DFT results

Q: What does DFT-r2SCAN give for In3WN5 [P21]?
A: The atomic volume is 16.4 Å^3/atom.